First-principles data

formula  space group  case  functional  number of vacant C sites left  number of vacant Si sites left  number of atoms left out of place (interstitial, shifted or on another element's site)  number of atoms that took a like atom's site  final distance of the struck atom from its site [Å]
carborundum  F-43m  C PKA, primary knock-on atom with 4 bonds to Si, given 35.7 eV of kinetic energy along [-0.2 -1 -0.57], 29° from head-on with a bonded neighbor, aimed 0.9 Å wide of the Si atom 1.6 Å ahead, one 184-atom simulation at 0 K  r²SCAN molecular dynamics  0.00  0.00  1  0.00  1.2